First-principles data

Calculations on neutral interstitial phosphorus (Pᵢ) in AlGaNP (space group P3m1) (under +0.8% of biaxial strain in the (0001) plane, 32-atom cell) with vdW-DF (remark: doubtful: the moment doesn't fit the electron count, so bands are partly filled on this k-mesh) yield a total magnetic moment per cell of 0.847 Bohr magnetons and a largest on-site spin moment of 0.392 Bohr magnetons.
With MACE-MPA-0 (machine-learned potential), we obtain for ordered Mg₀.₅Zn₀.₅O (space group R3m) a cell volume per atom of 12.3 Å³ per atom.
With PBE+D3(BJ), we obtain for Ag₅CuSn₂ (space group Pm) (remark: doubtful: it includes the strain energy of another functional's geometry) a formation enthalpy of -0.01 eV/atom.
With optB88-vdW, we obtain for a (110)-oriented Mo₄Ti₃ surface (space group C2/m) (4.2 Å film) a work function φ of 4.52 eV.